DFT results

- Y2FeAl5Ga (I4mm, No. 107): DFT (LDA) (remark: doubtful) spin polarisation near the Fermi level -13.87 %, largest spin moment on one atom 0.480 μB, orbital moment of the most magnetic element 0.031 μB
- Ca3AlO (Pm-3m), Fe substituting for Al, 12.5% Fe: DFT-r2SCAN (remark: doubtful) spin polarisation near the Fermi level 5.29 %, net spin moment of the cell 4.854 μB